diamond(100)-(2×1), with one H on each dimer atom, after replacing 7.9 H per nm² by Cl, 1.01 nm² cell | r2SCAN+rVV10 (remark: this method missed its lab check on level shifts) | ΔE_vac vs. the unmodified surface (referenced to the potential deep in the slab): 2.22 eV